## ordered Zr3Hg0.5Zn0.5 (Pm-3)
PET-OMat-S (machine-learned potential) results
bulk modulus K: 98 GPa

## Cu2PdFe (I-4m2)
MACE-MPA-0 (machine-learned potential) results
bulk modulus K: 160 GPa